Calculated properties

formula	case	functional	remark	initial-state part of the Ga 2p3/2 shift (relative to Ga bonded to 3 C in gaseous GaEt3, after adding the adsorbate-free surface's work function) [eV]
bare TiN(100)	Ga atom (bonded to 3 C, and to N of the surface) of intact adsorbed GaEt3, coverage 0.86 per nm²	r2SCAN ΔSCF on r2SCAN+rVV10 geometries	not checked against measurements	-0.58